Simulation summary

low-cristobalite SiO2 (101) facet terminated by single silanols at 4.9/nm², surface O atom (bonded to H and Si, and to Al of the adsorbate; 0.1 Å below the adsorbate-free surface's top heavy atom) beside the adsorbed product of the step O-AlEt2* + NH3 → O-AlEt(NH2)* + C2H6 (earlier: AlEt3 monomer binds at O-H and loses Et as C2H6), adsorption density 0.61 nm⁻²; HSE06 ΔSCF on r2SCAN+rVV10 geometries (remark: its lab check passed, but had no case like this; the product may have lower forms); BE(O 1s) relative to E_vac of the surface prior to adsorption (single-line experimental calibration): 540.02 eV; oxygen 1s core-electron binding energy shift (ΔCEBE) from the same level in the substrate: 2.07 eV
amorphous InGaZnO4, O atom (bonded to 1 Ga and 2 Zn; to 2 Ga and 1 Zn without the defect; 3.43 Å from the defect) at interstitial H (charge -1; as a hydroxyl; nearest metals Ga at 2.5 Å, In at 2.7 Å, In at 2.9 Å, In at 2.9 Å and Zn at 3.0 Å); HSE06 on r2SCAN geometries (remark: such values missed their lab check; a learned potential made the glass; it may ionize in a larger cell; metals trap two of the electrons, and in HSE06 such forms are almost never as stable as charge +1; includes a lasting rearrangement of the glass); ¹⁷O quadrupole coupling constant (C_Q): 5.71 MHz
F-43m InP host with silicon incorporated at 3.12% of the phosphorus lattice positions (6.1×10²⁰ cm⁻³), neutral dopant repeated periodically, cell clamped at the dopant-free r2SCAN+rVV10 lattice, SO coupling ignored; TASK on r2SCAN geometries (remark: not checked against measurements); hole–dopant scattering potential (rms matrix element × cell volume) for states 0.53 Å⁻¹ apart and 0.23 eV from the band edge: 110 eV Å³
Si2Cl6 adsorbed on amorphous HfO2 with 6.7 OH per nm², coverage 0.84 per nm², reacted: split into Si2Cl5 (on O) and Cl (unbound), 1 Si-Cl bond opened; ωB97M-V//r2SCAN+rVV10 (remark: not checked against measurements; one small patch, and a learned potential made the glass; other products may be lower); adsorption energy with surface reaction, referenced to the gas-phase molecule (exothermic negative): -2.28 eV
Si0.5Ge0.5(100)-(2×1), with one H on each dimer atom, etch step (*Si)2Ge(OH)2 + H2O(g) → (*Si)Ge(OH)3 + *SiH (H2O breaking the Ge-Si back bond; once the site has reacted with 1 H2O), at the Ge that starts bonded to O at 1.79, O at 1.80, Si at 2.40 and Si at 2.41 Å, whose 2.41 Å bond breaks, 1.22 nm² cell; r2SCAN+rVV10 (remark: one random arrangement of the alloy); transition-state shift in the cell's outward dipole moment, referenced to the surface before the step: 0.12 e Å; Hirshfeld atomic charge q(Si) of the reacting atom at the TS: -0.12 e; Hirshfeld atomic charge q(Ge) of the reacting atom at the TS: 0.42 e; Hirshfeld atomic charge q(O) of the reacting atom at the TS: -0.16 e; Hirshfeld atomic charge q(H) of the reacting atom at the TS: 0.10 e; change in outward dipole moment per cell from the initial surface to the adsorbed products: -0.07 e Å
single Pt_ad on Si(111) with all top-layer Si atoms singly H-terminated; transition-state theory on HSE06//r2SCAN+rVV10 with r2SCAN+rVV10's prefactor (remark: the same calculation in r2SCAN+rVV10 missed its lab check on barriers; it lies within the top layers, so is no ordinary adatom); adatom hop rate per path along the easy diffusion direction at 25 °C: 0.077 s⁻¹; adatom hop rate per path along the easy diffusion direction at 100 °C: 37 s⁻¹; adatom hop rate per path along the easy diffusion direction at 250 °C: 41000 s⁻¹; adatom hop rate per path along the easy diffusion direction at 400 °C: 2e+06 s⁻¹
Al at the Σ11 (113)[1-10] symmetric tilt grain boundary in bcc Mo, one solute atom per 0.99 nm²; r²SCAN (remark: not checked against measurements); E(solute at its most stable site on either fracture surface) − E(solute on a substitutional site in bulk Mo): -1.04 eV
a-Al2O3 with OH coverage of 7.2 nm⁻², N atom (bonded to N and C, and to Al of the surface) of intact adsorbed benzotriazole, adsorption density 0.90 nm⁻²; HSE06 ΔSCF on r2SCAN+rVV10 geometries (remark: not checked against measurements; one small patch, and a learned potential made the glass; the surface is metastable, as it has a lower form); core-level N 1s binding-energy shift (relative to N bonded to N and C in gaseous benzotriazole): 0.28 eV